Q: What does DFT-r2SCAN give for an O vacancy with added 2 F near the interface of SiO2 on the polar faces of 4H-SiC (2.6 Å into the amorphous SiO2 from interface 1, the Si face, (0001), of 4H-SiC against SiO2) (remark: one site in one model; not checked against measurements)?
A: The binding energy (positive if bound) relative to 2 separate atoms of interstitial F 3.2 Å into the amorphous SiO2 (Fermi level at the VBM of 4H-SiC) is 7.92 eV, the binding energy (positive if bound) relative to 2 separate atoms of interstitial F 3.2 Å into the amorphous SiO2 (Fermi level at mid-gap of 4H-SiC) is 5.80 eV and the binding energy (positive if bound) relative to 2 separate atoms of interstitial F 3.2 Å into the amorphous SiO2 (Fermi level at the CBM of 4H-SiC) is 3.20 eV.